Computed values

| Formula | Space group | Case | Method | Remark | Result |
|---|---|---|---|---|---|
| Sc$_{4}$Ti$_{3}$O$_{12}$ | No. 2 | - | r2SCAN | - | formation energy per atom -3.60 eV atom⁻¹ |
| Cu$_{2}$CoTeO$_{6}$ | No. 24 | - | r2SCAN+U | - | largest atom-resolved magnetic moment 2.58 μB; saturation magnetization 0.00 T; magnetic energy difference ΔE = E$_{other}$ − E$_{FM}$ (lowest-energy other order) -11 meV per magnetic atom |
| Cu2GaBS4 | I-4 | - | HSE06 | - | calculated smallest valence-to-conduction band separation at the same k-point 3.08 eV; calculated fundamental gap including spin–orbit effects 3.07 eV |
| Cu2CdGeSe3S | Cm | - | r2SCAN+rVV10 | - | calculated VBM–CBM gap 0.32 eV |
| CsCuZrS$_{3}$ | No. 63 | temperature: 300 | r2SCAN+rVV10 | - | κ$_{L}$ along the highest-κ direction at room temperature (r2SCAN, BTE) 4.77 W/(m K); isotopically pure average lattice thermal conductivity at room temperature (r2SCAN, BTE) 3.14 W/(m K); relative weight of four-phonon processes in the scattering of heat-conducting phonons at room temperature (r2SCAN Boltzmann transport) 12.3 %; phonon mean free path at 50% cumulative lattice thermal conductivity at room temperature (BTE, r2SCAN) 12.5 nm; r2SCAN phonon thermal conductivity in the a direction at room temperature from Boltzmann transport theory 4.77 W/(m K); lattice contribution to the thermal conductivity along b at room temperature (Boltzmann transport, r2SCAN meta-GGA) 1.15 W/(m K) |
| Ag$_{2}$MgGeO$_{4}$ | No. 82 | temperature: 300 | HSE06 | - | lattice thermal conductivity (LTC) along the highest-LTC direction, HSE06-BTE, 300 K 1.07 W/(m K); mean phonon thermal conductivity κ$_{ph}$ at room temperature for isotopically pure material (Boltzmann transport, HSE06) 1.02 W/(m K); four-phonon scattering rate normalized to the total rate for heat-carrying phonons at room temperature (BTE at the HSE06 level) 37.0 %; κ-weighted median phonon MFP (HSE06, BTE, 300 K) 2.9 nm; HSE06 lattice thermal conductivity in the a direction at room temperature from the phonon BTE 1.07 W/(m K); κ$_{lat}$ along the b axis at room temperature from the phonon Boltzmann equation in HSE06 1.07 W/(m K) |
| IST | No. 139 | spin-orbit: if heavy | Eliashberg theory (on r2SCAN's linear response, with PBEsol's spin-orbit correction) | - | r2SCAN superconducting coherence length in the clean limit, including any spin-orbit correction 2119 nm; r2SCAN λ⟨ω²⟩ with spin-orbit correction where applied 52 meV² |
| CuCoMn4S8 | F-43m | - | r2SCAN | - | incompressibility 80 GPa |
| Mg$_{2}$TaN$_{3}$ | No. 36 | - | r2SCAN | - | κ$_{L}$ along the highest-κ direction at room temperature (r2SCAN, BTE) 38.45 W/(m K) |
| potassium europium double molybdate | No. 2 | - | r2SCAN | the magnetic order is undecided | magnetic moment 0.50 μB per atom |
| Bi$_{2}$In$_{4}$Se$_{9}$ | No. 165 | - | HSE06 | - | calculated VBM–CBM gap 1.29 eV |
| SrAg2In3 | C2/m | - | r2SCAN | - | formation energy per atom -0.32 eV atom⁻¹ |
| ordered Mg$_{0.75}$Cd$_{0.25}$Te | No. 215 | temperature: 300 | r2SCAN+rVV10 | - | lattice contribution to the c-axis thermal conductivity at room temperature from Boltzmann transport theory at the r2SCAN level 6.66 W/(m K) |
| Hf$_{2}$C | No. 166 | - | r2SCAN | - | magnetic moment 0.00 μB per atom |
| Cu$_{2}$ZnGeTe$_{4}$ | No. 82 | - | HSE06+D3 | - | average volume per atom 26.1 Å^3/atom |
| scandium monogermanide | No. 63 | - | a learned potential, at 300 K with vibrations, on a structure that the potential relaxed and DFT didn't | - | finite-temperature volume V at room temperature (MLIP, vibrations included) 19.01 Å^3/atom |
| ZrPt | Pm-3m | - | r2SCAN | - | magnetic moment 0.00 μB per atom |
| Zr2Rh3Pd3 | Pmmm | (001) surface | r2SCAN | - | surface energy γ 2.07 J/m2 |
| As2Te | P-3m1 | - | r2SCAN+D4 | - | magnetic moment 0.00 μB per atom |
| DyPtSn | No. 189 | - | r2SCAN | - | average volume per atom 21.5 Å^3/atom |
| Zr$_{2}$BC | No. 63 | - | r2SCAN | - | shear modulus G 143 GPa; Young's modulus of elasticity 346 GPa |
| Ba$_{3}$Ru$_{2}$O$_{9}$ | No. 166 | - | r2SCAN | - | average volume per atom 13.8 Å^3/atom |
| Na$_{4}$SnSe$_{4}$ | No. 114 | - | r2SCAN+rVV10 | - | magnetic moment 0.00 μB per atom |
| TaNiAl(120) slab | No. 38 | - | r2SCAN | - | vacuum work function 4.44 eV |